With Boltzmann equation in r2SCAN+U, we obtain for Li5VSi2O8 (C2) (remark: without scattering by spins) a ratio of maximum to minimum directional lattice thermal conductivity at 300 K from the Boltzmann transport equation with r2SCAN+U of 1.17, a smallest principal value of the lattice thermal conductivity tensor at 300 K from the Boltzmann transport equation with r²SCAN+U of 4.95 W/m·K and an average lattice thermal conductivity at 300 K (r2SCAN+U) of 5.27 W/m·K. Calculations on Ba2GdCu3O6 (P4/mmm) with Boltzmann equation in r2SCAN+U (remark: without scattering by spins) yield a ratio of maximum to minimum directional lattice thermal conductivity at 300 K from the Boltzmann transport equation with r2SCAN+U of 2.51, a smallest principal value of the lattice thermal conductivity tensor at 300 K from the Boltzmann transport equation with r²SCAN+U of 2.04 W/m·K and a Tr(κph)/3 at 300 K from the phonon Boltzmann equation at the r2SCAN+U level of 4.10 W/m·K. Calculations on NiAsO3 (P1, #1) with Boltzmann equation in r2SCAN+U (remark: without scattering by spins) yield a ratio of maximum to minimum directional lattice thermal conductivity at 300 K from the Boltzmann transport equation with r2SCAN+U of 2.26, a smallest principal value of the lattice thermal conductivity tensor at 300 K from the Boltzmann transport equation with r²SCAN+U of 4.03 W/m·K, a Tr(κph)/3 at 300 K from the phonon Boltzmann equation at the r2SCAN+U level of 6.56 W/m·K and an average lattice thermal conductivity at 300 K for a grain size of 50 nm (r2SCAN+U) of 3.5 W/m·K. With Boltzmann equation in r2SCAN+U, we obtain for NiV3O8 (P1, #1) (remark: without scattering by spins) a ratio of maximum to minimum directional lattice thermal conductivity at 300 K from the Boltzmann transport equation with r2SCAN+U of 1.28, a smallest principal value of the lattice thermal conductivity tensor at 300 K from the Boltzmann transport equation with r²SCAN+U of 4.27 W/m·K, a Tr(κph)/3 at 300 K from the phonon Boltzmann equation at the r2SCAN+U level of 4.81 W/m·K and an average lattice thermal conductivity at 300 K for a grain size of 50 nm (r2SCAN+U) of 3.0 W/m·K. With Boltzmann equation in r2SCAN+U, we obtain for In2V2O7 (C2/m, #12) (remark: without scattering by spins) a ratio of maximum to minimum directional lattice thermal conductivity at 300 K from the Boltzmann transport equation with r2SCAN+U of 1.08, a smallest principal value of the lattice thermal conductivity tensor at 300 K from the Boltzmann transport equation with r²SCAN+U of 4.35 W/m·K and an average lattice thermal conductivity at 300 K (r2SCAN+U) of 4.49 W/m·K. With Boltzmann equation in r2SCAN+U, we obtain for SrCuCdF7 (P2_1/c, #14) (remark: without scattering by spins) a ratio of maximum to minimum directional lattice thermal conductivity at 300 K from the Boltzmann transport equation with r2SCAN+U of 1.15, a smallest principal value of the lattice thermal conductivity tensor at 300 K from the Boltzmann transport equation with r²SCAN+U of 0.87 W/m·K and an average lattice thermal conductivity at 300 K (r2SCAN+U) of 0.94 W/m·K. Calculations on kagome-staircase nickel orthovanadate with Boltzmann equation in r2SCAN+U (remark: without scattering by spins) yield a ratio of maximum to minimum directional lattice thermal conductivity at 300 K from the Boltzmann transport equation with r2SCAN+U of 1.32, a smallest principal value of the lattice thermal conductivity tensor at 300 K from the Boltzmann transport equation with r²SCAN+U of 10.59 W/m·K and an average lattice thermal conductivity at 300 K (r2SCAN+U) of 12.49 W/m·K. Calculations on La5Mo2O12 (C2, #5) with Boltzmann equation in r2SCAN+U (remark: without scattering by spins) yield a ratio of maximum to minimum directional lattice thermal conductivity at 300 K from the Boltzmann transport equation with r2SCAN+U of 1.30, a smallest principal value of the lattice thermal conductivity tensor at 300 K from the Boltzmann transport equation with r²SCAN+U of 3.76 W/m·K and an average lattice thermal conductivity at 300 K (r2SCAN+U) of 4.22 W/m·K. With Boltzmann equation in r2SCAN+U, we obtain for Cu6CrO8 (Fm-3m, #225) (remark: without scattering by spins) a ratio of maximum to minimum directional lattice thermal conductivity at 300 K from the Boltzmann transport equation with r2SCAN+U of 1.00, a smallest principal value of the lattice thermal conductivity tensor at 300 K from the Boltzmann transport equation with r²SCAN+U of 11.91 W/m·K, a Tr(κph)/3 at 300 K from the phonon Boltzmann equation at the r2SCAN+U level of 11.91 W/m·K and an average lattice thermal conductivity at 300 K for a grain size of 20 nm (r2SCAN+U) of 3.84 W/m·K. Calculations on NiTeO4 (P2_1/c, #14) with Boltzmann equation in r2SCAN+U (remark: without scattering by spins) yield a ratio of maximum to minimum directional lattice thermal conductivity at 300 K from the Boltzmann transport equation with r2SCAN+U of 1.63, a smallest principal value of the lattice thermal conductivity tensor at 300 K from the Boltzmann transport equation with r²SCAN+U of 15.88 W/m·K, a Tr(κph)/3 at 300 K from the phonon Boltzmann equation at the r2SCAN+U level of 19.57 W/m·K and an average lattice thermal conductivity at 300 K for a grain size of 50 nm (r2SCAN+U) of 9.3 W/m·K. Calculations on Mg2MnNb2O8 (C2/c, #15) with Boltzmann equation in r2SCAN+U (remark: without scattering by spins) yield a ratio of maximum to minimum directional lattice thermal conductivity at 300 K from the Boltzmann transport equation with r2SCAN+U of 1.53, a smallest principal value of the lattice thermal conductivity tensor at 300 K from the Boltzmann transport equation with r²SCAN+U of 4.02 W/m·K and an average lattice thermal conductivity at 300 K (r2SCAN+U) of 4.83 W/m·K.